Computed values

According to HSE06 hybrid DFT, the complex of one Mg impurity and an adjacent vacancy (CN = 4 vacant site) in polar-phase HfO2 with Δμ(O) = −3 eV has a thermal depth of the first trapped electron of 1.93 eV, an optical trap depth E_opt for the first electron of 3.24 eV and an effective Hubbard U of the defect of 0.277 eV.

At the HSE06 hybrid DFT level, F on a threefold site next to Ge and La in ZrO2 at a relative chemical potential Δμ(O) of −3.1 eV shows a thermal depth of the first trapped electron of 0.990 eV, an optical trap depth E_opt for the first electron of 2.89 eV and a binding energy of 0.974 eV.

According to HSE06 hybrid DFT, complex of a 4-fold coordinated vacancy with neighboring Sn and Sc atoms in Y2O3 for Δμ(O) = −2 eV has a thermal depth of the first trapped electron of 3.08 eV, an optical trap depth E_opt for the first electron of 4.63 eV and an effective Hubbard U of the defect of -0.297 eV.